Simulation summary

Compound, Space group, Method, Result
CsTi4AsO2Te2, P4/mmm, DFT (r2SCAN), crystal density 5.48 g/cm3; decomposition energy ΔE_d (compound minus competing phases) 46 meV atom⁻¹; cohesive energy (E_coh) 4.99 eV/atom; electronic density of states at the Fermi level N(E_F) 0.47 per eV per atom
Zr4N, Cmce, DFT (r2SCAN), crystal density 6.44 g/cm3; decomposition energy ΔE_d (compound minus competing phases) -2 meV atom⁻¹; cohesive energy (E_coh) 6.34 eV/atom; electronic density of states at the Fermi level N(E_F) 0.55 per eV per atom
GaLi3O3, R-3, r²SCAN+rVV10, crystal density 3.83 g/cm3; decomposition energy ΔE_d (compound minus competing phases) 95 meV atom⁻¹; cohesive energy (E_coh) 4.41 eV/atom
Y7As3Se6, P-31m, DFT (r2SCAN), crystal density 5.00 g/cm3; decomposition energy ΔE_d (compound minus competing phases) 7 meV atom⁻¹; cohesive energy (E_coh) 5.34 eV/atom
Re3Sc2Si, P63/mmc, DFT (r2SCAN), crystal density 11.31 g/cm3; decomposition energy ΔE_d (compound minus competing phases) 23 meV atom⁻¹; cohesive energy (E_coh) 6.41 eV/atom; electronic density of states at the Fermi level N(E_F) 0.38 per eV per atom
LiAgMg2PdP2O12S, C2/c, r²SCAN+rVV10, crystal density 4.22 g/cm3; decomposition energy ΔE_d (compound minus competing phases) 45 meV atom⁻¹; cohesive energy (E_coh) 4.97 eV/atom
HfBa2O4, I4/mmm, DFT-PBEsol, crystal density 7.49 g/cm3; decomposition energy ΔE_d (compound minus competing phases) -10 meV atom⁻¹
Mg2Na2OS2, I4/mmm, r²SCAN+rVV10, crystal density 2.53 g/cm3; cohesive energy (E_coh) 3.99 eV/atom